Crystal & Space group & Functional & Result \\
\hline
Ge2 Pb2 Sn1 & Imm2 & r2SCAN+SOC & calculated band gap 0.00 eV \\
MoWO6 & P4/n & AM05 & electron effective mass 0.23 electron masses \\
Cl6 Li1 Na1 Sr2 & R3 & PET-OMAD-S (machine-learned potential) & formation energy -2.23 eV per atom \\
ZrNbRu2 & Fm-3m & HISS & calculated band gap 0.00 eV \\